Simulation summary

At the r2SCAN+D4 level, La$_2$TeSeO$_6$F$_2$ (P1) (remark: doubtful: it includes the strain energy of another functional's geometry) shows an energy of mixing from LaSeO3F and LaTeO3F in the P-1 structure of -1.487 meV/atom.